Task: estimate the r2SCAN+rVV10 shifted to the HSE06 gap result for Pb3Po2Br2 (C2/m, no. 12).
Answer: refractive index at long wavelengths 3.49, electronic permittivity 12.2, refractive index at 589 nm 4.90, birefringence at long wavelengths 0.864, birefringence at 589 nm 2.069 and onset of direct absorption at 1 per μm 1.30 eV

Task: estimate the r2SCAN shifted to the HSE06 gap result for BaLaZnRuO6 (I-4).
Answer: refractive index at long wavelengths 2.37, electronic permittivity 5.63, refractive index at 589 nm 2.52, birefringence at long wavelengths 0.026, birefringence at 589 nm 0.027 and onset of direct absorption at 1 per μm 2.81 eV

Q: What does r2SCAN shifted to the HSE06 gap give for Be2CeNaH8 (R-3, no. 148)?
A: The refractive index at long wavelengths is 1.82, the electronic permittivity is 3.33, the refractive index at 589 nm is 1.86, the birefringence at long wavelengths is 0.044, the birefringence at 589 nm is 0.055 and the Abbe number is 31.

Q: What does r2SCAN+U shifted to the HSE06 gap give for Cr2BiYO6 (R3, no. 146)?
A: The refractive index at long wavelengths is 2.33, the electronic permittivity is 5.44, the refractive index at 589 nm is 2.42, the birefringence at long wavelengths is 0.047, the birefringence at 589 nm is 0.049 and the Abbe number is 21.

Task: estimate the r2SCAN+rVV10 shifted to the HSE06 gap result for magnesium amidoborane monoammoniate (Mg(NH3)(H5BN)2) (P2_1/c, no. 14).
Answer: refractive index at long wavelengths 1.58, electronic permittivity 2.50, refractive index at 589 nm 1.60, birefringence at long wavelengths 0.012, birefringence at 589 nm 0.013 and Abbe number 56

Task: estimate the r2SCAN shifted to the HSE06 gap result for lithium fluorosilicate (Li2SiF6) (P4_2/mnm, no. 136).
Answer: refractive index at long wavelengths 1.38, electronic permittivity 1.91, refractive index at 589 nm 1.38, birefringence at long wavelengths 0.009, birefringence at 589 nm 0.010 and Abbe number 160

Task: estimate the r2SCAN shifted to the HSE06 gap result for IrSr2Cs2O6 (C2/m, no. 12).
Answer: refractive index at long wavelengths 2.03, electronic permittivity 4.14, refractive index at 589 nm 2.23, birefringence at long wavelengths 0.071, birefringence at 589 nm 0.137 and onset of direct absorption at 1 per μm 2.43 eV

Q: What does r2SCAN+rVV10 shifted to the HSE06 gap give for C7H9FN2O2 (P-1, no. 2)?
A: The refractive index at long wavelengths is 1.68, the electronic permittivity is 2.83, the refractive index at 589 nm is 1.72, the birefringence at long wavelengths is 0.355, the birefringence at 589 nm is 0.404 and the Abbe number is 26.

Task: estimate the r2SCAN+rVV10 shifted to the HSE06 gap result for Ca2Tl3Cl7 (Cmmm, no. 65).
Answer: refractive index at long wavelengths 1.88, electronic permittivity 3.54, refractive index at 589 nm 1.93, birefringence at long wavelengths 0.026, birefringence at 589 nm 0.029 and Abbe number 25

Q: What does r2SCAN+U+rVV10 shifted to the HSE06 gap give for MnAgKCl4 (P2_1/m, no. 11)?
A: The refractive index at long wavelengths is 1.75, the electronic permittivity is 3.06, the refractive index at 589 nm is 1.78, the birefringence at long wavelengths is 0.043, the birefringence at 589 nm is 0.045 and the Abbe number is 38.

Task: estimate the r2SCAN shifted to the HSE06 gap result for PuInSrO6 (P-31c, no. 163).
Answer: refractive index at long wavelengths 2.10, electronic permittivity 4.40, refractive index at 589 nm 2.21, birefringence at long wavelengths 0.130, birefringence at 589 nm 0.158 and Abbe number 11

In the lab, AsS (realgar, P21/c) shows a refractive index of 2.684 (at 589 nm, biaxial crystal) and a size of the birefringence of 0.166 (at 589 nm).
Task: estimate the r2SCAN+rVV10 shifted to the HSE06 gap result for arsenic monosulfide (AsS) (P2_12_12_1, no. 19).
Answer: refractive index at long wavelengths 2.54, electronic permittivity 6.44, refractive index at 589 nm 2.79, birefringence at long wavelengths 0.287, birefringence at 589 nm 0.450 and onset of direct absorption at 1 per μm 2.54 eV

Task: estimate the r2SCAN shifted to the HSE06 gap result for NaZnF4 (P21/c).
Answer: refractive index at long wavelengths 1.97, electronic permittivity 3.90, refractive index at 589 nm 2.61, birefringence at long wavelengths 0.265, birefringence at 589 nm 0.544 and onset of direct absorption at 1 per μm 1.98 eV

Q: What does r2SCAN+rVV10 shifted to the HSE06 gap give for Ca3CdSe4 (P4/mmm)?
A: The refractive index at long wavelengths is 2.47, the electronic permittivity is 6.09, the refractive index at 589 nm is 2.74, the birefringence at long wavelengths is 0.028, the birefringence at 589 nm is 0.018 and the onset of direct absorption at 1 per μm is 2.15 eV.

Q: What does r2SCAN+rVV10 shifted to the HSE06 gap give for C14H12N2O6Zn (C2/c)?
A: The refractive index at long wavelengths is 1.89, the electronic permittivity is 3.58, the refractive index at 589 nm is 2.00, the birefringence at long wavelengths is 0.080, the birefringence at 589 nm is 0.164 and the Abbe number is 8.9.

Task: estimate the r2SCAN shifted to the HSE06 gap result for Na3CrN3 (Cmc21).
Answer: refractive index at long wavelengths 2.57, electronic permittivity 6.61, refractive index at 589 nm 2.84, birefringence at long wavelengths 0.387, birefringence at 589 nm 0.813 and onset of direct absorption at 1 per μm 1.66 eV

Task: estimate the r2SCAN shifted to the HSE06 gap result for strontium zinc tantalate (Sr3ZnTa2O9) (P-3m1, no. 164).
Answer: refractive index at long wavelengths 2.00, electronic permittivity 4.00, refractive index at 589 nm 2.04, birefringence at long wavelengths 0.013, birefringence at 589 nm 0.014 and Abbe number 38

Task: estimate the r2SCAN shifted to the HSE06 gap result for ReCuF6 (Cc, no. 9).
Answer: refractive index at long wavelengths 2.07, electronic permittivity 4.27, refractive index at 589 nm 3.13, birefringence at long wavelengths 0.176, birefringence at 589 nm 0.610 and onset of direct absorption at 1 per μm 2.19 eV

Task: estimate the r2SCAN shifted to the HSE06 gap result for Na3Y2(BO3)3 (Amm2).
Answer: refractive index at long wavelengths 1.71, electronic permittivity 2.91, refractive index at 589 nm 1.72, birefringence at long wavelengths 0.019, birefringence at 589 nm 0.020 and Abbe number 56

Q: What does r2SCAN+U shifted to the HSE06 gap give for NiCs2F5 (P4/mmm, no. 123)?
A: The refractive index at long wavelengths is 1.52, the electronic permittivity is 2.32, the refractive index at 589 nm is 1.54, the birefringence at long wavelengths is 0.045, the birefringence at 589 nm is 0.049 and the Abbe number is 38.

Task: estimate the r2SCAN shifted to the HSE06 gap result for Ca2N2At (C2/c).
Answer: refractive index at long wavelengths 2.68, electronic permittivity 7.17, birefringence at long wavelengths 0.834, birefringence at 589 nm 0.151, onset of direct absorption at 1 per μm 1.13 eV and theoretical onset above band gap 0.22 eV

Q: What does r2SCAN+rVV10 shifted to the HSE06 gap give for hexagonal Na3Sb (P63/mmc)?
A: The refractive index at long wavelengths is 2.75, the electronic permittivity is 7.55, the refractive index at 589 nm is 3.43, the birefringence at long wavelengths is 0.017, the birefringence at 589 nm is 0.143 and the onset of direct absorption at 1 per μm is 1.12 eV.

Q: What does r2SCAN shifted to the HSE06 gap + spin-orbit coupling give for Bi2YS4Cl (C2/m, no. 12)?
A: The refractive index at long wavelengths is 2.94, the electronic permittivity is 8.62, the refractive index at 589 nm is 3.34, the birefringence at long wavelengths is 0.187, the birefringence at 589 nm is 0.283 and the onset of direct absorption at 1 per μm is 2.39 eV.

Q: What does r2SCAN+U shifted to the HSE06 gap give for VMgSiO5 (P1, no. 1)?
A: The refractive index at long wavelengths is 1.93, the electronic permittivity is 3.72, the refractive index at 589 nm is 1.98, the birefringence at long wavelengths is 0.175, the birefringence at 589 nm is 0.201 and the Abbe number is 25.

Q: What does r2SCAN+U shifted to the HSE06 gap give for Al4VO7 (Cmcm)?
A: The refractive index at long wavelengths is 1.68, the electronic permittivity is 2.81, the refractive index at 589 nm is 1.70, the birefringence at long wavelengths is 0.014, the birefringence at 589 nm is 0.018 and the onset of direct absorption at 1 per μm is 3.38 eV.

Task: estimate the r2SCAN+U+rVV10 shifted to the HSE06 gap result for molybdenum pentafluoride (MoF5) (C2/c, no. 15).
Answer: refractive index at long wavelengths 1.73, electronic permittivity 3.01, refractive index at 589 nm 1.80, birefringence at long wavelengths 0.166, birefringence at 589 nm 0.088 and onset of direct absorption at 1 per μm 2.03 eV

Q: What does r2SCAN+rVV10 shifted to the HSE06 gap give for K2PtI6 (P4/mnc)?
A: The refractive index at long wavelengths is 2.59, the electronic permittivity is 6.72, the refractive index at 589 nm is 3.30, the birefringence at long wavelengths is 0.223, the birefringence at 589 nm is 0.055 and the onset of direct absorption at 1 per μm is 1.59 eV.

Task: estimate the r2SCAN+rVV10 shifted to the HSE06 gap result for Mo2WTe2Se4 (P3m1, no. 156).
Answer: refractive index at long wavelengths 3.68, electronic permittivity 13.5, refractive index at 589 nm 4.42, birefringence at long wavelengths 0.825, birefringence at 589 nm 1.249 and onset of direct absorption at 1 per μm 1.43 eV

Task: estimate the r2SCAN+U shifted to the HSE06 gap result for SrMgCo2F8 (P2/m).
Answer: refractive index at long wavelengths 1.47, electronic permittivity 2.17, refractive index at 589 nm 1.48, birefringence at long wavelengths 0.032, birefringence at 589 nm 0.034 and Abbe number 81

Task: estimate the r2SCAN+U shifted to the HSE06 gap result for Pb2CrUO6 (C2/m).
Answer: refractive index at long wavelengths 2.45, electronic permittivity 5.98, refractive index at 589 nm 2.55, birefringence at long wavelengths 0.052, birefringence at 589 nm 0.065 and Abbe number 18

Q: What does r2SCAN+rVV10 shifted to the HSE06 gap give for Ba6SeS5 (C2/m, no. 12)?
A: The refractive index at long wavelengths is 2.11, the electronic permittivity is 4.47, the refractive index at 589 nm is 2.22, the birefringence at long wavelengths is 0.000, the birefringence at 589 nm is 0.000 and the Abbe number is 13.

Task: estimate the r2SCAN+U shifted to the HSE06 gap result for KUB2O6 (R-3, no. 148).
Answer: refractive index at long wavelengths 1.76, electronic permittivity 3.10, refractive index at 589 nm 1.79, birefringence at long wavelengths 0.131, birefringence at 589 nm 0.144 and Abbe number 34